α-cristobalite SiO2(101) with 2.4 OSiMe3 and 2.4 OH per nm², surface C atom (bonded to 3 H, and to C of the adsorbate; 1.2 Å below the adsorbate-free surface's top heavy atom) beside reacted tBuCOOH (turned into C6H13O2 (with CH3 from the slab, on Si)), coverage 0.61 per nm² by r2SCAN on r2SCAN+rVV10 geometries (remark: one of several forms of this termination; other products may be lower) → Bader charge on C in the ground state 0.01 e, q_Bader(C) with the core hole (hole charge included) -1.12 e
hydroxylated m-HfO2(-111) with terminal and bridging OH coverages of 2.3 and 2.3 nm⁻², C atom (bonded to 2 H and 2 C; one of 2 alike) of intact adsorbed trimethyl(pyrrolidino)silane, adsorbate coverage of 0.76 per nm² by r2SCAN on r2SCAN+rVV10 geometries → Bader charge on C in the ground state 0.07 e, q_Bader(C) with the core hole (hole charge included) -1.06 e, change in adsorbate Bader electron population from the ground state to the core-hole state (overestimates electron transfer) 0.10
(2×2)-O/Ru(0001) (0.25 ML, hcp hollow), C atom (in C3H9Si; bonded to 3 H and Si; one of 3 alike) of reacted SiHMe3 (split into C3H9Si (on O) and H (on Ru)), adsorbate coverage of 0.99 per nm² by r2SCAN on r2SCAN+rVV10 geometries (remark: other products may be lower) → Bader charge on C in the ground state -0.81 e